ZnIn2Te3Se (No. 1) by r²SCAN and r²SCAN+rVV10 → maximum Pockels coefficient r_max 7.26 pm/V, largest EO figure of merit n³r 180 pm/V, maximum electro-optic figure of merit n³r/ε (ε along the field) 15.5 pm/V
Zn2MoO4(TeO3) (No. 4) by r2SCAN meta-GGA → maximum Pockels coefficient r_max 3.90 pm/V, largest EO figure of merit n³r 31.2 pm/V, maximum electro-optic figure of merit n³r/ε (ε along the field) 3.15 pm/V
CaZn2Ti2O7 (No. 44) by r2SCAN meta-GGA → maximum Pockels coefficient r_max 8.38 pm/V, largest EO figure of merit n³r 81.6 pm/V, maximum electro-optic figure of merit n³r/ε (ε along the field) 5.04 pm/V
CsVO2(SeO3) (P21) by r2SCAN meta-GGA → maximum Pockels coefficient r_max 6.66 pm/V, largest EO figure of merit n³r 36.0 pm/V, maximum electro-optic figure of merit n³r/ε (ε along the field) 4.70 pm/V
beryllium hydroxide (Be(OH)2) (No. 19) by r2SCAN meta-GGA → maximum Pockels coefficient r_max 0.66 pm/V, largest EO figure of merit n³r 2.48 pm/V, maximum electro-optic figure of merit n³r/ε (ε along the field) 0.53 pm/V
yttrium molybdate (Y2Mo3O12) (No. 113) by r2SCAN meta-GGA → maximum Pockels coefficient r_max 3.06 pm/V, largest EO figure of merit n³r 17.7 pm/V, maximum electro-optic figure of merit n³r/ε (ε along the field) 2.16 pm/V
half-Heusler HoNiSb by r2SCAN meta-GGA → maximum Pockels coefficient r_max 2.52 pm/V, largest EO figure of merit n³r 172 pm/V, maximum electro-optic figure of merit n³r/ε (ε along the field) 8.75 pm/V, n 4.085
tetragonal lead titanate by r2SCAN meta-GGA → maximum Pockels coefficient r_max 16.3 pm/V, largest EO figure of merit n³r 234 pm/V, maximum electro-optic figure of merit n³r/ε (ε along the field) 7.49 pm/V
Tl3V5O14 (P31m) by r2SCAN meta-GGA → maximum Pockels coefficient r_max 11.6 pm/V, largest EO figure of merit n³r 121 pm/V, maximum electro-optic figure of merit n³r/ε (ε along the field) 5.88 pm/V
Tl3SbS4 (No. 2) by r²SCAN+rVV10 → maximum Pockels coefficient r_max 0.00 pm/V, largest EO figure of merit n³r 0.00 pm/V, maximum electro-optic figure of merit n³r/ε (ε along the field) 0.00 pm/V
Zn(NH3)CO3 (Pna21) by r²SCAN and r²SCAN+rVV10 → maximum Pockels coefficient r_max 2.55 pm/V, largest EO figure of merit n³r 9.35 pm/V, maximum electro-optic figure of merit n³r/ε (ε along the field) 1.88 pm/V
Pb4Zr3TiO12 (Pm) by r2SCAN meta-GGA → maximum Pockels coefficient r_max 18.0 pm/V, largest EO figure of merit n³r 232 pm/V, maximum electro-optic figure of merit n³r/ε (ε along the field) 6.19 pm/V
Hg3Se2Cl2 (No. 199) by r²SCAN and r²SCAN+rVV10 → maximum Pockels coefficient r_max 2.70 pm/V, largest EO figure of merit n³r 35.1 pm/V, maximum electro-optic figure of merit n³r/ε (ε along the field) 2.48 pm/V, n 2.351
ordered ZnSn0.5Ge0.5N2 (No. 82) by r2SCAN meta-GGA → maximum Pockels coefficient r_max 0.79 pm/V, largest EO figure of merit n³r 13.0 pm/V, maximum electro-optic figure of merit n³r/ε (ε along the field) 1.15 pm/V
Mg2Ge2As3P (C2) by r2SCAN meta-GGA → maximum Pockels coefficient r_max 4.53 pm/V, largest EO figure of merit n³r 134 pm/V, maximum electro-optic figure of merit n³r/ε (ε along the field) 11.4 pm/V
ordered Mg0.5Zn0.5Se (No. 31) by r²SCAN and r²SCAN+rVV10 → maximum Pockels coefficient r_max 1.80 pm/V, largest EO figure of merit n³r 21.6 pm/V, maximum electro-optic figure of merit n³r/ε (ε along the field) 2.71 pm/V
ZnIn2SnP4 (No. 121) by r2SCAN meta-GGA → maximum Pockels coefficient r_max 2.86 pm/V, largest EO figure of merit n³r 92.2 pm/V, maximum electro-optic figure of merit n³r/ε (ε along the field) 7.19 pm/V
barium dodecahydro-closo-dodecaborate (BaB12H12) (No. 159) by r2SCAN meta-GGA → maximum Pockels coefficient r_max 4.48 pm/V, largest EO figure of merit n³r 21.4 pm/V, maximum electro-optic figure of merit n³r/ε (ε along the field) 5.14 pm/V
Na3La2(BO3)3 (No. 38) by r2SCAN meta-GGA → maximum Pockels coefficient r_max 2.53 pm/V, largest EO figure of merit n³r 13.1 pm/V, maximum electro-optic figure of merit n³r/ε (ε along the field) 1.04 pm/V
ZnHfN2 (No. 122) by r2SCAN meta-GGA → maximum Pockels coefficient r_max 3.76 pm/V, largest EO figure of merit n³r 58.8 pm/V, maximum electro-optic figure of merit n³r/ε (ε along the field) 5.16 pm/V
ordered Hf0.5Ti0.5S3 (No. 6) by r²SCAN and r²SCAN+rVV10 → maximum Pockels coefficient r_max 4.46 pm/V, largest EO figure of merit n³r 81.6 pm/V, maximum electro-optic figure of merit n³r/ε (ε along the field) 9.89 pm/V
BaSn3S4 (Pm) by r²SCAN and r²SCAN+rVV10 → maximum Pockels coefficient r_max 11.6 pm/V, largest EO figure of merit n³r 300 pm/V, maximum electro-optic figure of merit n³r/ε (ε along the field) 11.2 pm/V
strontium zinc oxide (SrZnO2) (No. 152) by r2SCAN meta-GGA → maximum Pockels coefficient r_max 3.09 pm/V, largest EO figure of merit n³r 21.4 pm/V, maximum electro-optic figure of merit n³r/ε (ε along the field) 1.41 pm/V
AgBi(SeO4)2 (No. 82) by r2SCAN meta-GGA → maximum Pockels coefficient r_max 7.47 pm/V, largest EO figure of merit n³r 75.0 pm/V, maximum electro-optic figure of merit n³r/ε (ε along the field) 2.22 pm/V